| Crystal | Case | Theory | Remark | Shortest S-Ir distance from the solute [Å] | Shortest S-C distance from the solute [Å] | Bader charge of the S solute [e] | Voronoi volume of the S solute [Å³] |
|---|---|---|---|---|---|---|---|
| S at the Ir(111)/bilayer graphene coincidence interface | most stable site, one solute atom per 0.83 nm², matched at 13:16 surface cells, rotated by 13.9°, graphene strained by -0.5% and -0.5% | r²SCAN+rVV10 | an idealized interface, with no sites tried inside the graphene | 2.21 | 2.77 | -0.20 | 15.9 |